Calculations on moissanite-6H (SiC) (P63mc before relaxation) with Vashishta (force field) yield an energy per atom referenced to the P3m1 structure of -2.61 meV per atom.